Calculated properties

When Ca3W2N6 (I4/mmm) is calculated with r²SCAN, the elastic constant C33 is 217.5 GPa, the elastic constant C44 is 43.20 GPa, the VRH Poisson's ratio is 0.307, the aggregate compressional wave velocity VP is 6.144 km/s, the aggregate shear-wave velocity VS is 3.244 km/s and the elastic Debye temperature θD is 453.4 K. When YAgZnAl2 (I4mm) is calculated with HSE06, the elastic constant C33 is 112.2 GPa, the elastic constant C44 is 50.56 GPa, the VRH Poisson's ratio is 0.308, the aggregate compressional wave velocity VP is 4.981 km/s, the aggregate shear-wave velocity VS is 2.622 km/s and the elastic Debye temperature θD is 325.4 K. We ran GGA-PBEsol on Mg2RhAl3 (R-3m) and found that its elastic constant C33 is 225.1 GPa, its elastic constant C44 is 69.22 GPa, its isotropically averaged Drude plasma energy is 5.000 eV, its Drude ħω_p (ab-plane component) is 5.021 eV, its unscreened plasma frequency along c is 4.958 eV and its ρ0λ averaged over transport directions is 14.57 10⁻¹⁶ Ω m². We ran GGA-PBEsol on Ag3IrAu2 (P4/mmm) and found that its elastic constant C33 is 194.5 GPa, its elastic constant C44 is 51.09 GPa, its isotropically averaged Drude plasma energy is 5.913 eV, its Drude ħω_p (ab-plane component) is 6.768 eV, its unscreened plasma frequency along c is 3.643 eV and its ρ0λ averaged over transport directions is 9.870 10⁻¹⁶ Ω m². We ran rVV10 on Nb2PtS4Se2 (P3m1) and found that its elastic constant C33 is 46.18 GPa, its elastic constant C44 is 14.36 GPa and its VRH Poisson's ratio is 0.256. When CaSnTe2 (P4/mmm) is calculated with LDA, the elastic constant C33 is 126.4 GPa, the elastic constant C44 is 13.20 GPa, the VRH Poisson's ratio is 0.268, the aggregate compressional wave velocity VP is 3.834 km/s, the aggregate shear-wave velocity VS is 2.158 km/s and the elastic Debye temperature θD is 229.4 K. We ran GGA-PBEsol on Na3O4F (I4/mmm) and found that its elastic constant C33 is 67.21 GPa, its elastic constant C44 is 8.89 GPa, its VRH Poisson's ratio is 0.322, its aggregate compressional wave velocity VP is 4.887 km/s, its aggregate shear-wave velocity VS is 2.506 km/s and its elastic Debye temperature θD is 364.6 K. We ran GGA-PBEsol on MgNi2P2 (I4/mmm) and found that its elastic constant C33 is 268.0 GPa, its elastic constant C44 is 39.85 GPa, its isotropically averaged Drude plasma energy is 5.059 eV, its Drude ħω_p (ab-plane component) is 4.712 eV, its unscreened plasma frequency along c is 5.691 eV and its ρ0λ averaged over transport directions is 10.98 10⁻¹⁶ Ω m².